monoclinic zirconia in P2_1/c, (La_Zr–N_O) defect complex, global-minimum configuration found for each charge state / HSE06 hybrid DFT (remark: not checked against measurements) / P_min (q = 0), lowest principal value of the elastic dipole tensor Pij (P > 0 for expansion): 13.6 eV / intermediate principal elastic dipole component, charge 0 (sign convention: positive = expansive): 20.3 eV / P1 in the 0 charge state (elastic dipole principal values ordered P1 ≥ P2 ≥ P3, positive for dilatation of the crystal): 27.5 eV
K/Nb co-doped perovskite BaTiO3 (4 K_Ba + 4 Nb_Ti per 8 f.u.), single quasirandom supercell relaxed to zero stress, Cc, pseudocubic axes ordered a ≤ b ≤ c / r²SCAN+rVV10 (remark: not checked against measurements) / lattice parameter a: 4.004 Å / lattice parameter b: 4.012 Å / unit cell parameter c: 4.012 Å / V/Z: 64.44 Å^3 / average cation–anion–cation bond angle between linked octahedra: 175.6 ° / maximum angular distortion of the unit cell from 90°: 0.1 °